First-principles data

DFT-r2SCAN predicts that α-sodium disulfide (at T = 300 K) has a frequency below which heat is carried in 100 nm grains (50%) of 75 cm-1 and a frequency below which heat is carried in 100 nm grains (90%) of 152 cm-1.
DFT-r2SCAN gives garnet-type Li3Nd3W2O12 a highest phonon frequency of 811 cm-1, a mean phonon frequency of 374 cm-1, a Debye temperature of the mean phonon frequency of 717 K, a widest phonon gap of 69 cm-1, a zero point energy of 69.5 meV/atom and an isochoric specific heat at 298 K of 0.368 J/(g K).
DFT-r2SCAN gives DyNbO4 (space group C2/c) (at 300 K) a frequency below which heat is carried (50%) of 68 cm-1 and a frequency below which heat is carried (90%) of 290 cm-1.
DFT-r2SCAN predicts that arsenopyrite-type rhodium diantimonide (at T = 600 K) has a lattice thermal conductivity (a) of 7.4 W/(m K), a lattice thermal conductivity (b) of 8.5 W/(m K) and a lattice thermal conductivity (c) of 8.1 W/(m K).